Dy6Pt2O in P21/c was studied in r2SCAN (remark: without scattering by electrons or spins; metallic, and in good metals electrons carry most of the heat; the lattice part leaves out scattering by electrons, so may be too high), where its aa component of the lattice thermal conductivity tensor at 300 K (BTE with r2SCAN force constants) equals 1.10 W/m·K, its phonon thermal conductivity along b at 300 K from r²SCAN Boltzmann transport calculations equals 1.16 W/m·K, its c-axis κ$_{lat}$ at 300 K from first-principles Boltzmann transport (r²SCAN) equals 1.02 W/m·K, its isotropic average of the lattice thermal conductivity tensor at 300 K without isotopic disorder (phonon Boltzmann equation, r2SCAN meta-GGA) equals 1.09 W/m·K and its largest eigenvalue of κ$_{lat}$ (r2SCAN, phonon BTE, T = 300 K) equals 1.16 W/m·K. The (310) surface of Fe5B2 in C2/c was studied in r2SCAN+rVV10, where its work function φ equals 4.62 eV. Within HSE06, HgCd$_4$S$_5$ in R3m (temperature: 300) is found to have a κ$_L$ along the highest-κ$_L$ direction (BTE, HSE06, 300 K) of 5.10 W/m·K, an average lattice thermal conductivity without isotope scattering at 300 K from the Boltzmann transport equation using HSE06 of 4.40 W/m·K, a fractional four-phonon scattering rate Γ$_4$/Γ$_{tot}$ of heat-carrying phonons at 300 K from the HSE06 Boltzmann transport equation (BTE) of 29.9 %, a mean free path above which phonons carry half of the heat at 300 K (Boltzmann transport, HSE06) of 39.3 nm, a lattice thermal conductivity along the a axis at 300 K from the Boltzmann transport equation with HSE06 of 5.10 W/m·K and a lattice thermal conductivity κ$_b$ at 300 K from HSE06 BTE calculations of 5.10 W/m·K. Within r2SCAN, a (211) slab of In$_2$Ti$_2$O$_7$ in Fd$\bar{3}$m (remark: perhaps lowered by a distortion) is found to have a surface energy of 1.07 J/m^2.